First-principles data

Within v2-sregTM, B20 MnSi (P213) (+0.75% isotropic strain within the (001) plane) is found to have a magnetic moment of 0.50 μ_B/atom. Experimentally, unstrained MnSi (B20, P213) has a saturation moment per atom of 0.2 μB (spontaneous moment per Mn; helimagnetic in zero field).
Within GGA-PBEsol, EuPd2Pt2Ag (Imm2) is found to have a calculated density of 13.60 g/cc, a mean distance to the closest neighbouring atom of 2.792 Å, an a of 5.291 Å, a cell parameter along the b axis of 5.305 Å, a unit cell dimension c of 7.507 Å and a ⟨d⟩ from the Eu site to its 16 NNs of 3.143 Å.
Within r²SCAN, Sn2Se3S (C2) is found to have an ε(0) of 9.6.
Within PET-OMat-S (machine-learned potential), In2PAs (Pmc21) is found to have an average volume per atom of 28.0 Å³ per atom.